{"compound": "Ga4 Pd1 Sc1", "space_group": "Cmcm, orthorhombic", "method": "r²SCAN", "ε2^inter(3 eV)": 18, "ε2^inter(5 eV)": 6.6}
{"compound": "AgAu3InGa", "space_group": "P21/m", "method": "r²SCAN", "number of electrons in occupied 5p states per In atom": 2.3, "barycentre of the filled part of the In 5p band referenced to the Fermi energy [eV]": -3.99, "number of electrons in occupied 4s states per Ga atom": 1.4, "barycentre of the filled part of the Ga 4s band referenced to the Fermi energy [eV]": -6.42, "number of electrons in occupied 4p states per Ga atom": 2.3, "barycentre of the filled part of the Ga 4p band referenced to the Fermi energy [eV]": -4.21}